{"formula": "KBaHgSb", "sg": "F-43m", "case": "(110) surface, 8.7 Å film", "xc": "HSE06", "ionization energy [eV]": 3.24}
{"formula": "(111) Cs2PoAt6 surface", "sg": "No. 225", "case": "20.7 Å thick film", "xc": "r2SCAN", "ionization energy [eV]": 5.60}
{"formula": "(100) rubidium hydrosulfide surface", "sg": "No. 63", "case": "9.8 Å thick film", "xc": "MS1", "ionization energy [eV]": 4.56}
{"formula": "(100) ScZrTaO6 surface", "sg": "No. 102", "case": "7.2 Å thick film", "xc": "r2SCAN+D3(BJ)", "ionization energy [eV]": 7.90}
{"formula": "(100) ordered Cd0.2Hg0.8Se0.6Te0.4 surface", "sg": "No. 44", "case": "4.5 Å thick film", "xc": "HSEsol", "ionization energy [eV]": 5.74}
{"formula": "(010) YbH2O2Cl surface", "sg": "No. 11", "case": "5.3 Å thick film", "xc": "r2SCAN", "remark": "4f levels left out", "ionization energy [eV]": 7.55}
{"formula": "BaMgS2", "case": "(001) film, ~9 Å thick, indexed on the ordered crystal's axes", "xc": "HISS", "ionization energy [eV]": 5.32}
{"formula": "(010) silver gallium telluride surface", "sg": "No. 14", "case": "4.1 Å thick film", "xc": "r2SCAN", "ionization energy [eV]": 5.62}
{"formula": "KTlO2", "sg": "R-3m", "case": "(11-20) surface, 5.2 Å film", "xc": "mBEEF", "ionization energy [eV]": 4.88}
{"formula": "(11-20) Ca2BiSb surface", "sg": "No. 160", "case": "4.9 Å thick film", "xc": "MS-B86bl", "ionization energy [eV]": 3.75}
{"formula": "Cu3GeO4", "sg": "Pmn21", "case": "(110) surface, 8.3 Å film", "xc": "HSE12", "ionization energy [eV]": 5.78}
{"formula": "(110) CsVCl6 surface", "sg": "No. 216", "case": "7.1 Å thick film", "xc": "r2SCAN", "ionization energy [eV]": 7.43}
{"formula": "(11-20) In5NAs3Sb surface", "sg": "No. 160", "case": "4.2 Å thick film", "xc": "r2SCAN+SOC", "ionization energy [eV]": 5.40}
{"formula": "Cu2TeCl6", "sg": "R-3", "case": "sheet, 2 layers", "xc": "HSE06+D3", "ionization energy [eV]": 6.83}
{"formula": "(110) ordered AgTe0.5S0.5 surface", "sg": "No. 36", "case": "4.1 Å thick film", "xc": "vdW-DF3-opt1", "ionization energy [eV]": 5.55}
{"formula": "(001) Ca3InN3 surface", "sg": "No. 63", "case": "7.5 Å thick film", "xc": "HISS", "ionization energy [eV]": 4.27}
{"formula": "Ag2HfCl6", "case": "lead dopant on a silver site (PbAg) in a sheet, sublattice concentration 1/8", "xc": "HISS", "ionization energy [eV]": 3.76}
{"formula": "GeAsSe", "sg": "C2/m", "case": "sheet, 3 layers", "xc": "r2SCAN+D3(BJ)-ATM", "ionization energy [eV]": 4.96}
{"formula": "(100) ordered PbS0.5Se0.25Te0.25 surface", "sg": "No. 12", "case": "21.1 Å thick film", "xc": "r2SCAN", "ionization energy [eV]": 5.23}
{"formula": "(11-20) CsInBiH surface", "sg": "No. 156", "case": "7.1 Å thick film", "xc": "MVS", "ionization energy [eV]": 3.81}
{"formula": "ordered MoSe1.6Te0.4", "case": "sheet", "xc": "LDA", "ionization energy [eV]": 5.35}
{"formula": "PbSnS2", "case": "(10-10) film, roughly 8 Å in thickness, a {211} face of the cubic parent, outermost lead substituted with zinc", "xc": "HSE06", "ionization energy [eV]": 5.01}
{"formula": "(010) Cu2CdGeS3Se surface", "sg": "No. 8", "case": "7.8 Å thick film", "xc": "r2SCAN", "ionization energy [eV]": 5.75}
{"formula": "(010) Ga2Ti2O7 surface", "sg": "No. 14", "case": "4.9 Å thick film", "xc": "GAM", "ionization energy [eV]": 6.95}